Task: estimate the DFT-HSE06 result for Y3ScP4 (space group Pm-3m) (remark: doubtful: it includes the strain energy of another functional's geometry).
Answer: E_f -1.8 eV/atom

Q: What does DFT-PBEsol give for Al1 B6 Nb2 (space group No. 191) (in the MgNb2B6 lattice)?
A: The mean density of states in a window of roughly ±0.2 eV centred on E_F is 0.253 states/eV per atom.

Q: What does DFT-r2SCAN give for HfZrZnN (space group C2/m)?
A: The mean atomic volume is 16 Å^3/atom.

Task: estimate the DFT-r2SCAN result for Al3 In1 S2 Se4 (space group No. 1).
Answer: direction-averaged hole mass m_h (harmonic mean) 0.855 m_e, highest Gamma-point phonon wavenumber of the calculated cell 494.5 cm⁻¹ and excess enthalpy over a mechanical mixture of Cc Al2SSe2 and Cc In2SSe2 1.644 meV per atom

Task: estimate the DFT-r2SCAN result for Cd2 Mg1 Te6 Zn3 (space group No. 8).
Answer: E_f -0.6 eV/atom

Task: estimate the DFT-PBEsol result for Ag1 Al1 Zr2 (space group No. 123).
Answer: mean atomic volume 19 Å^3/atom

Q: What does MACE-MPA-0 (machine-learned potential) give for delta-Al3Ni2 (space group No. 164)?
A: The lowest Γ-point phonon frequency excluding acoustic modes (imaginary reported as negative) is 181.2 cm⁻¹.

Q: What does DFT-PBEsol give for Al1 Au1 S2 (space group No. 84)?
A: The Debye temperature from elastic wave velocities is 146.1 K.

Q: What does DFT-r2SCAN give for K2 S1 Sb1 Sc1 Te3 (space group No. 6) (-2.4% uniaxial strain parallel to [001])?
A: The strain-induced change in total energy is 2.450 meV per atom and the uniaxial stress (+ tensile, − compressive) is -1.014 GPa.

Task: estimate the DFT-HSE06 result for Al9 Cu2 Sr1 (space group No. 191).
Answer: mean atomic volume 18 Å^3/atom

Q: What does DFT-PBEsol give for Na2LiBi (space group P63/mmc)?
A: The E_f is -0.4 eV/atom.

Task: estimate the DFT-r2SCAN result for HgZn4S4Te (space group R3m).
Answer: lowest Γ-point phonon frequency excluding acoustic modes (imaginary reported as negative) 26.09 cm⁻¹